Hydrogen at the nitrogen position (HN) in AlN (in the growth that favours it most) was studied in r2SCAN with HSE06 band edges, where its formation energy E$_f$ of the defect with charge +2 for a Fermi level at the top of the valence band equals -2.80 eV, its formation energy E$_f$ of the defect with charge +1 for a Fermi level at the top of the valence band equals 0.63 eV, its formation energy E$_f$ of the defect with charge 0 for a Fermi level at the top of the valence band equals 3.73 eV, its formation energy E$_f$ of the defect with charge -1 for a Fermi level at the top of the valence band equals 8.61 eV, its formation energy E$_f$ of the defect with charge -2 for a Fermi level at the top of the valence band equals 13.99 eV and its formation energy E$_f$ of the defect with charge -3 for a Fermi level at the top of the valence band equals 19.88 eV. Magnesium at the indium position (MgIn) in rhombohedral CdIn$_4$P$_4$Se (#160) (site 3a at 0 0 0.59, in the growth that favours it most) was studied in r2SCAN+rVV10 with HSE06 band edges, where its formation energy E$_f$ of the defect with charge 0 for a Fermi level at the top of the valence band equals 1.08 eV and its formation energy E$_f$ of the defect with charge -1 for a Fermi level at the top of the valence band equals 1.14 eV. Within r2SCAN with HSE06 band edges, a vacant copper site (VCu) in monoclinic Cu$_2$TiSe$_3$ (#12) (site 4i at 0.29 0 0.56, in the growth that favours it most) is found to have a ΔH$_f$ (E$_F$ = E$_{VBM}$ + E$_g$/2) of -0.01 eV. The (010) surface plane of orthorhombic ZnV$_3$O$_8$ (#45) (top layer half a plane of O, then half a plane of O and O) was studied in r2SCAN+U, where its surface formation energy equals 0.87 J/m^2.